DFT results

DFT-r2SCAN gives BaZnF4 [Cmc21, No. 36] (remark: doubtful) a hole mass (harmonic mean over directions) of 3.398 m_e.
GFN1-xTB (tight binding) predicts that h-BN [P63/mmc] (-0.8% uniaxial strain along [11-20]) has a mean electron effective mass of 0.71 electron masses.